DFT results

Compound; System; Theory; Remark; Result
H-terminated Si(100)-(2×1) (one H per dimer atom) vs. a-SiO2 (4.1 OH/nm²); initial uptake of bis(tert-butylimido)bis(dimethylamido)molybdenum with no inhibitor, precursor partial pressure 10 Pa; transition-state theory on r2SCAN+rVV10 (no better than guessing on published processes); "this method missed its lab check on sticking probabilities; first steps on ideal surfaces, not a film's selectivity; one patch of a glass that a learned potential made; the limits are for a further step that takes 1 s or no time; the slab has a lower form; this approach missed its lab check on selectivity; uptake on H-terminated Si may be too high; uptake on SiO2 may be too high"; "lower bound of the common logarithm of the H-terminated Si to SiO2 uptake-rate ratio at T = 150 °C -5.8; lower bound of the common logarithm of the H-terminated Si to SiO2 uptake-rate ratio at T = 250 °C -5.9; lower bound of the common logarithm of the H-terminated Si to SiO2 uptake-rate ratio at T = 350 °C -5.9; upper bound on log10 of the ratio of the uptake rate on H-terminated Si to that on SiO2 at 150 °C -3.9; upper bound on log10 of the ratio of the uptake rate on H-terminated Si to that on SiO2 at 250 °C -4.4; upper bound on log10 of the ratio of the uptake rate on H-terminated Si to that on SiO2 at 350 °C -4.7"
clean TiN(100); "Mo(CO)6 adsorbed on a full inhibitor layer of trimethoxy(phenyl)silane (bound by SiPh(OMe)3 → SiC8H11O2* + CH3O*; 1.1 per nm²), less one molecule per cell,, slab cell with a surface area of 1.78 nm²"; transition-state theory on r2SCAN+rVV10; "not checked against measurements; its electronic state is in doubt; with estimated vibrations"; "Arrhenius activation energy of molecular desorption at 250 °C 1.98 eV; log10 of the prefactor of molecular desorption in s⁻¹ at 250 °C 18.9; lg(k_des/s⁻¹), molecular desorption, T = 150 °C -4.8; lg(k_des/s⁻¹), molecular desorption, T = 250 °C -0.2; lg(k_des/s⁻¹), molecular desorption, T = 350 °C 2.8"
bare Cu(111); "reaction SiH(NMe2)3 → Si(NMe2)3* + H* (SiH(NMe2)3 = tris(dimethylamino)silane) at a full inhibitor layer of butanethiol (bound by BuSH → C4H9S* + ½ H2; 6.1 per nm²), 1.48 nm² cell, gas at 10 Pa"; transition-state theory on rev-vdW-DF2//r2SCAN+rVV10; "not checked against measurements; a structure isn't fully relaxed; a surface atom is drawn up, over an unknown barrier; from a constrained structure, not a true saddle; its electronic state is in doubt; the final products' energy is unknown; with estimated vibrations"; "log₁₀ of the net reaction rate per surface site (s⁻¹) at 150 °C, side reactions ignored -42.7; log₁₀ of the net reaction rate per surface site (s⁻¹) at 250 °C, side reactions ignored -35.0; log₁₀ of the net reaction rate per surface site (s⁻¹) at 350 °C, side reactions ignored -29.7"
AlN(0001) with 0.75 ML NH2 + 0.25 ML NH3 on the surface Al atoms; reaction N-H* + Si(nPr)(OMe)3 → N-Si(nPr)(OMe)2* + MeOH (Si(nPr)(OMe)3 = trimethoxy(propyl)silane), 1.00 nm² slab cell, gas phase at 10 Pa; transition-state theory on rev-vdW-DF2//r2SCAN+rVV10; "this method missed its lab check on sticking probabilities; a higher saddle may lie on the way; an unconfirmed saddle; from a constrained structure, not a true saddle; the polar slab has an unscreened field"; "Arrhenius activation energy of the reaction from the adsorbed state at 250 °C 1.99 eV; log10 of the rate constant from the adsorbed state in s⁻¹ at 250 °C -10.2; base-10 logarithm of the reverse rate coefficient in s⁻¹ at 250 °C 2.8; log10 γ (γ = reaction probability per collision) at 250 °C -22.5"
methylated a-SiO2 representing SiOCH, with surface densities of 2.8 nm⁻² for Si-CH3 and 1.4 nm⁻² for OH; "reaction O-[C3H9Si]* + AlHMe2 → O-AlHMe* + [C3H9Si]Me (AlHMe2 = hydridodimethylaluminium) at a full inhibitor layer of (dimethylamino)trimethylsilane (bound by SiMe3(NMe2) + H* → SiC3H9* + C2H7N; 0.7 per nm²), 1.45 nm² slab cell, gas phase at 10 Pa"; transition-state theory on HSE06-D3(BJ)//r2SCAN+rVV10; "not checked against measurements; one patch of a glass that a learned potential made; the slab may have a lower form; with estimated vibrations"; "log₁₀ of the net reaction rate per surface site (s⁻¹) at 150 °C, side reactions ignored -9.9; log₁₀ of the net reaction rate per surface site (s⁻¹) at 250 °C, side reactions ignored -8.5; log₁₀ of the net reaction rate per surface site (s⁻¹) at 350 °C, side reactions ignored -7.5"
La2O3(0001) (hexagonal, hydroxylated, 10.0 OH/nm²); MoF6 adsorbed, slab cell with a surface area of 1.20 nm²; r2SCAN+rVV10; "not checked against measurements; includes a surface proton's move; the slab has a lower form; the surface has many forms, and lower ones may exist"; molecular E_ads, negative for exothermic adsorption -3.59 eV
hydroxylated monoclinic ZrO2(-111), with 4.5 bridging OH per nm², carrying the product of Mo(PhEt)2 → Mo(PhEt)* + PhEt; reaction Mo(PhEt)* + H2 → MoH(PhEt·H)*, 1.33 nm² cell; r2SCAN+rVV10; "the path runs on past a lower product; the precursor's own reaction is doubtful"; "d(H–C) of the new bond in the product 1.09 Å; d(Mo–H) of the new bond in the product 1.86 Å"
a-WO3 surface (4.1 OH nm⁻²) representing the native oxide of tungsten; "reaction O-[C6H11]* + HfCl4 → O-HfCl3* + [C6H11]Cl at a full inhibitor layer of 3-hexyne (bound by hexyne + H* → C6H11*; 2.7 per nm²), 1.46 nm² slab cell, gas phase at 10 Pa"; transition-state theory on rev-vdW-DF2//r2SCAN+rVV10; "not checked against measurements; from a constrained structure, not a true saddle; one patch of a glass that a learned potential made; the separated products may be too high; with estimated vibrations"; "log₁₀ of the net reaction rate per surface site (s⁻¹) at 150 °C, side reactions ignored -19.1; log₁₀ of the net reaction rate per surface site (s⁻¹) at 250 °C, side reactions ignored -15.7; log₁₀ of the net reaction rate per surface site (s⁻¹) at 350 °C, side reactions ignored -13.3"